formula, space group, method, result
monoclinic CuS3ScSr, C2/m, r2SCAN shifted to the HSE06 gap, "refractive index at 38° from [001] at a wavelength of 589 nm 2.75; n (E ∥ b, λ = 589 nm) 2.84; refractive index at 589 nm for light polarized at 25° to a 2.86"
monoclinic K3NdTb2Te6, C2/m, r2SCAN+rVV10 shifted to the HSE06 gap, "refractive index at 589 nm normal to the ab plane 2.59; n (E ∥ b, λ = 589 nm) 2.93; na(589 nm) 2.93"
hexagonal MoTe4V, P-6m2, r2SCAN+rVV10 shifted to the HSE06 gap, index of refraction at 589 nm for light polarized perpendicular to the c-axis 4.74; refractive index at 589 nm for light polarized along c 3.57
monoclinic C20H11NO2, C2/c, r2SCAN+rVV10 shifted to the HSE06 gap, "refractive index at 33° from [001] at a wavelength of 589 nm 1.65; n (E ∥ b, λ = 589 nm) 2.29; refractive index at 589 nm for light polarized at 33° to a 2.52"
monoclinic C14H10CoN6O4, Cc, r2SCAN+rVV10 shifted to the HSE06 gap, "refractive index at 589 nm for light polarized at 19° to a 1.65; n (E ∥ b, λ = 589 nm) 1.68; refractive index at 38° from [001] at a wavelength of 589 nm 1.78"
trigonal Br6CdKTl, P312, r2SCAN+rVV10 shifted to the HSE06 gap, index of refraction at 589 nm for light polarized perpendicular to the c-axis 2.06; refractive index at 589 nm for light polarized along c 2.02
triclinic C18H28N2Si2, P-1, r2SCAN+rVV10 shifted to the HSE06 gap, refractive index at 23° from [001] at a wavelength of 589 nm 1.58; refractive index at 589 nm for light polarized at 22° to a 1.78; refractive index at 589 nm in a direction 34° from the b axis 2.02
monoclinic C7H7ClCuN, P21/c, r2SCAN+rVV10 shifted to the HSE06 gap, "refractive index at 589 nm for light polarized along c 1.84; n (E ∥ b, λ = 589 nm) 1.91; n(589 nm) for E ⊥ bc 2.10"